Simulation summary

Q: What does PBEsol give for a neutral Sc vacancy (next to 3 In, 10 Sc and 2 Te) in Sc10In3Te3 (space group P-62m) (32-atom cell)?
A: The average DOS within approximately ±0.4 eV of the Fermi level is 0.941 states/eV per atom.

Task: estimate the MACE-MPA-0 (machine-learned potential) result for Bi substituting for Se (site 3 of 7) in Zr2Pt2SSe7 (space group P3m1) (1 in 21) (remark: doubtful: it includes the strain energy of another functional's geometry).
Answer: substitution energy E_sub 2.15 eV

Task: estimate the HSE06 result for Mo at the Nb position (site 3 of 3) in Nb₃HfCN₂ (space group C2) (1 of 15 replaced).
Answer: average DOS within approximately ±0.4 eV of the Fermi level 0.317 states/eV per atom

Q: What does HSE06 give for the (110) surface of Al2GeTe (space group I-42d) (19.0 Å film)?
A: The avg. NN distance rNN is 2.517 Å, the slab thickness d between the centres of the outermost atoms is 17.76 Å and the closest atom–atom distance is 2.438 Å.